Computed values

cubic W (Im3̄m), palladium atoms randomly occupying tungsten lattice sites, N_defects/N_sites = 12.0/100
functional: PBEsol
density: 18.8 g/cm^3
volumetric strain with respect to the ideal crystal with an equal number of sites (error bar of at least 0.5 percentage points): -0.5 %

step in which adsorbed Al(CH₃)₂Cl and adsorbed RuCl₂(CO)₃ react to give adsorbed Al(CH₃)₂Cl₂ and adsorbed RuCl(CO)₃ on Al/Ru-terminated RuAl(110)
functional: optB88-vdW//rev-vdW-DF2
remark: this method puts whole depositions too far uphill; a bond is so stretched that an adsorbate may be little more than its pieces
energy change of the surface reaction, each species adsorbed on its own: -0.34 eV

α-cristobalite SiO₂(101) surface with 4.9 single silanol groups per nm², band of the O-H stretch of OH bonded to Si (one mode per cell) at the reacting site after the step O-H* + Hf(OiPr)4 → O-Hf(OiPr)3* + iPrOH, cell area 1.6 nm²
functional: PBEsol
remark: such values missed their lab check in r2SCAN+rVV10; another conformer than in r2SCAN+rVV10; the product may have lower forms
vibrational frequency in the harmonic approximation: 3640 cm⁻¹

gas-phase reaction between B(CH₃)₃ and SiCl₂ yielding the insertion product CH₃B(CH₃)SiCl₂CH₃
functional: PW6B95-D3(BJ)//ωB97X-D3(BJ)
reaction enthalpy ΔHr (298 K): -129.9 kJ mol⁻¹